We ran DFT (r2SCAN) on monoclinic N$_{2}$Se$_{3}$Tb$_{4}$ (C2/m, no. 12) and found that its average phonon frequency of the Tb atoms is 124 1/cm, its average phonon frequency of the N atoms is 472 1/cm and its average phonon frequency of the Se atoms is 139 1/cm.
We ran DFT (r2SCAN) on Bi2MgO6 (P42/mnm) and found that its centroid of the phonon DOS is 345 1/cm, its Debye temperature from the mean lattice vibrational frequency is 661 K, its largest phonon band gap is 58 1/cm, its zero-point energy (ZPE) is 64.1 meV atom⁻¹ and its c$_{V}$(298 K) is 0.323 J g⁻¹ K⁻¹.
We ran DFT (r2SCAN) on tetragonal Ac$_{3}$IO$_{4}$ (P4/mmm, no. 123) and found that its average phonon frequency of the Ac atoms is 107 1/cm, its average phonon frequency of the O atoms is 346 1/cm and its average phonon frequency of the I atoms is 57 1/cm.
We ran DFT (r2SCAN) on LaRhSi2 (Cmcm) and found that its average phonon frequency of the La atoms is 112 1/cm, its average phonon frequency of the Rh atoms is 148 1/cm and its average phonon frequency of the Si atoms is 252 1/cm.
We ran DFT (r2SCAN) on trigonal ordered ZnSe$_{0.8}$S$_{0.2}$ (P3m1, no. 156) and found that its average phonon frequency of the Zn atoms is 148 1/cm, its average phonon frequency of the Se atoms is 162 1/cm and its average phonon frequency of the S atoms is 253 1/cm.
We ran DFT (r2SCAN) on orthorhombic zinc tellurite (Pbca, no. 61) and found that its average phonon frequency of the Zn atoms is 173 1/cm, its average phonon frequency of the Te atoms is 183 1/cm and its average phonon frequency of the O atoms is 421 1/cm.
We ran r²SCAN+rVV10 on MnSn2Te4 (C2/m) and found that its average phonon frequency of the Mn atoms is 135 1/cm, its average phonon frequency of the Sn atoms is 90 1/cm and its average phonon frequency of the Te atoms is 88 1/cm.
We ran r²SCAN+rVV10 on Li2HgBr4 (I-4) and found that its average phonon frequency of the Li atoms is 310 1/cm, its average phonon frequency of the Hg atoms is 59 1/cm and its average phonon frequency of the Br atoms is 94 1/cm.